Calculated properties

## bare Cu(111) against SiOCH (modelled by methylated amorphous SiO2 with 2.8 Si-CH3 and 1.4 OH per nm²), initial uptake of (2,4-dimethylpentadienyl)(ethylcyclopentadienyl)ruthenium with no inhibitor, precursor partial pressure 10 Pa
transition-state theory on optB88-vdW//r2SCAN+rVV10 (no better than guessing on published processes) results
remark: r2SCAN+rVV10 missed its lab check on sticking probabilities; first steps on ideal surfaces, not a film's selectivity; one patch of a glass that a learned potential made; the slab may have a lower form; this approach missed its lab check on selectivity; uptake on Cu(111) may be too high; uptake on SiOCH may be too low
log10 of the uptake rate on Cu(111) over that on SiOCH (250 °C): 2.1
log10 of the uptake rate on Cu(111) over that on SiOCH (350 °C): 1.4